Computed values

According to DFT-PBEsol, the square-microfaceted, densely packed step (type A) on the (111) surface, terminated by N atoms, of TiN [Fm-3m] (single-height unreconstructed steps separated by 12.0 Å terraces on (223), edge termination ranked second in stability by PBEsol at the centre of the chemical potential window, lowest coordination number 3 on Ti, 1.3 N atoms missing per period with respect to bulk and terraces) (remark: the same calculation in r2SCAN+rVV10 missed its lab check; the unreconstructed terrace may be unstable against steps) has a step formation energy per period (chemical potentials midway between the pure elements' limits) of -886 meV, a step formation energy per length (chemical potentials midway between the pure elements' limits) of -297.4 meV/Å, a step formation energy per period (Ti-rich, at pure Ti's chemical potential) of -3477 meV and a step formation energy per period (N-rich, at pure N's chemical potential) of 1706 meV.
According to harmonic transition-state theory on RPBE//rev-vdW-DF2, the reaction CHNH* → CH* + NH* on Mo(110) has a log10 of the forward rate constant in s⁻¹ (200 °C) of 6.3, a log10 of the forward rate constant in s⁻¹ (300 °C) of 7.5, a log10 of the forward rate constant in s⁻¹ (400 °C) of 8.3 and a log10 of the backward rate constant in s⁻¹ (300 °C, per site at unit coverages) of -3.2.
At the binary-encounter-Bethe (BEB) theory on Hartree-Fock orbitals with an ωB97M-V threshold level, gaseous ZnMe(hfac) (name: (hexafluoroacetylacetonato)(methyl)zinc) (remark: not checked against measurements) shows a total electron-impact ionization cross section at 100 eV of 19.8 Å², a total electron-impact ionization cross section at 200 eV of 18.0 Å², a total electron-impact ionization cross section at 500 eV of 11.9 Å² and a total electron-impact ionization cross section at 1000 eV of 7.66 Å².
At the B2GP-PLYP-D3(BJ)//ωB97X-D3(BJ) level, the gas-phase ion-pair formation e⁻ + Ga(OMe) → Ga⁺ + OCH3⁻ + e⁻ (remark: not checked against measurements) shows a thermochemical threshold energy at 0 K of 8.60 eV.
At the HSE06 on r²SCAN geometries level, an H atom (of a hydroxyl; nearest O at 0.983 and 1.86 Å; its O has In at 2.11 Å (which has 6 O), In at 2.24 Å (6 O)) at interstitial H (charge -1; as a hydroxyl; nearest metals In at 2.4 Å, In at 2.5 Å, Ga at 2.9 Å, Ga at 2.9 Å and In at 3.1 Å) in a-InGaZnO (In:Ga:Zn = 4:2:3) (remark: such values missed their lab check, which had only other elements; a learned potential made the glass; it may ionize in a larger cell; metals trap two of the electrons, and in HSE06 such forms are almost never as stable as charge +1; includes a lasting rearrangement of the glass) shows a quadrupole coupling C_Q of ²H of 0.241 MHz and a field-gradient asymmetry η of 0.11.
According to PBE0-D3(BJ)/SMD//B3LYP-D4, the aqueous cleavage of the Si-C bond of Si(OH)3-CH2SiH3 (a cluster model of SiC or SiCO) by two HF (3 further explicit waters, etchant at 1 mol/L, its parts already together, a second alternative to the lowest path found, direct path with no adduct) (remark: this method missed its lab check) has a Gibbs energy barrier at 25 °C (largest rise from the reactants or any minimum reached first) of 155.3 kJ/mol.
At the DFT-PBEsol level, tetragonal (P42/nmc) ZrO2 with Bi on 18.8% of the cation sites and compensating vacancies on 4.69% of the O sites (stress-free, one quasi-random Zr26Bi6O61 cell) (remark: not checked against measurements) shows a theoretical band gap (counting any defect levels) of 3.08 eV.
At the scalar-relativistic ωB97M-V level, an isolated neutral C–Cu atom pair (collision treated classically, repulsive wall only, lowest state found, as a function of relative translational energy) (remark: not checked against measurements) shows a momentum-transfer cross section (at 100 eV) of 1.87 Å², a momentum-transfer cross section (at 300 eV) of 1.08 Å², a momentum-transfer cross section (at 1000 eV) of 0.519 Å² and a momentum-transfer cross section (at 3000 eV) of 0.214 Å².
According to DFT-r2SCAN, lithium replacing gallium (LiGa) in beta-Ga2O3 (4i lattice site, nearest-neighbour shell of 4 O atoms, mean separation 1.85 Å) (remark: this charge state isn't settled) has a distance from the Li atom to its nearest neighbour, O (charge +4) of 1.86 Å, a displacement of the Li atom from the lattice site (charge +4) of 1.27 Å, a distance from the Li atom to its nearest neighbour, O (charge +3) of 1.77 Å, a displacement of the Li atom from the lattice site (charge +3) of 1.32 Å, a distance from the Li atom to its nearest neighbour, O (charge +2) of 1.80 Å and a displacement of the Li atom from the lattice site (charge +2) of 1.26 Å.
According to PBEsol on HSE06 geometries, germanium replacing zirconium (GeZr) in monoclinic ZrO2 [P21/c] (charge +1, spin 1/2, about C1 symmetry, nucleus: Ge with 6 O at 1.85 to 2.18 Å, part of the defect, 2.88 Å from the atom with the most spin) has a quadrupole coupling eQVzz/h of ⁷³Ge of -20.8 MHz and a net spin on the atom (in its Voronoi cell) of -0.002 electrons.
At the rev-vdW-DF2 level, the reaction Ru(C2H5)* + H* → Ru* + C2H6* on Ru(10-11) (remark: this method missed its lab check; the saddle is only one stage's, and another may be higher; DFT didn't follow the whole path) shows an activation barrier from the separately adsorbed reactants of 1.00 eV.
According to B2GP-PLYP-D3(BJ)//ωB97X-D3(BJ), the gas-phase dissociative electron attachment e⁻ + TiCp(OMe)2 → TiCp(OMe) + OCH3⁻ (remark: not checked against measurements) has a thermochemical threshold energy at 0 K of 2.98 eV.
At the DFT-HSE06 level, titanium adatom on free-standing single-layer 1T-PtSe2 (remark: the same atoms are lower as another defect; not checked against measurements) shows a binding energy of the free neutral atom to the sheet (positive if bound) of 4.21 eV.
According to rev-vdW-DF2, the band of the symmetric Si-Cl stretch of Cl bonded to Si (mixed with the Si-Si stretch of SiH bonded to two Cl and Si; one mode per cell) at the reacting site after the step SiH2Cl2(g) → SiHCl2* + H* (at the two atoms of one dimer (bare Si and bare Si)) on clean Si0.25Ge0.75(001)-2×1 (cell area 2.5 nm²) (remark: not checked against measurements; the product may have lower forms) has an infrared intensity (per cell, field normal to the surface) of 21 km/mol.
According to DFT-r2SCAN, an H atom (neighbours Ga at 1.60 Å (which has 3 O); nearest O at 2.80 and 2.90 Å) at an O vacancy holding one H (charge +1; as H on metal; the missing O was bonded to 2 In and 1 Ga; nearest metals Ga at 1.8 Å, In at 2.3 Å, In at 2.4 Å, Ga at 3.3 Å and In at 3.4 Å) in low-density amorphous InGaZnO4 (5.24 g/cm³) (remark: such values missed their lab check, which had only other elements; a learned potential made the glass) has a quadrupole coupling C_Q of ²H of 0.068 MHz and a field-gradient asymmetry η of 0.03.
At the HSE06-D3(BJ)//r²SCAN+rVV10 with a CCSD(T) cluster correction level, the etch step (*O)3SiF + H2O(g) + H2O(g) → (*O)2SiF(OH) + *OH + H2O(g) (H2O breaking the Si-O back bond, with a second H2O as the proton's relay) on α-cristobalite SiO2(101) surface with 4.9 single silanols/nm² (1.63 nm² surface cell) (remark: r2SCAN+rVV10 missed its lab check on barriers) shows an activation barrier (from the adsorbed state) of 1.60 eV, a transition-state energy (relative to the separated reactants) of 0.51 eV and a reverse barrier (from the adsorbed products) of 0.48 eV.